Simulation summary

* a free-standing (-111) film of 6 cation layers cut from monoclinic (P21/c) HfO2, bare, doped with 2 In for Hf and 1 O vacancy per 44 Å² cell, dopants in the second cation layer: PBEsol on r²SCAN+rVV10 geometries (remark: not checked against measurements; includes a move of the O vacancy to the surface) energy of solution per In ion, bixbyite In<sub>2</sub>O<sub>3</sub> taken up, monoclinic HfO<sub>2</sub> given off 0.761 eV per In, Δ(E<sub>vac</sub>,near − E<sub>vac</sub>,far) on doping (faces near to and far from the dopants) -0.76 eV
* a free-standing (001) film of 6 cation layers cut from monoclinic (P21/c) Hf0.5Zr0.5O2, Hf and Zr in alternate planes, 2×1 cell, bare, doped with 2 In for Hf and 1 O vacancy per 53 Å² cell, dopants in the second cation layer at the face with the lower vacuum level before doping: PBEsol on r²SCAN+rVV10 geometries (remark: not checked against measurements; includes a lasting rearrangement of the host) energy of solution per In ion, bixbyite In<sub>2</sub>O<sub>3</sub> taken up, monoclinic HfO<sub>2</sub> given off 0.634 eV per In, ΔE<sub>vac</sub>(doped) − ΔE<sub>vac</sub>(undoped), both taken as the originally higher-E<sub>vac</sub> face minus the originally lower one -0.32 eV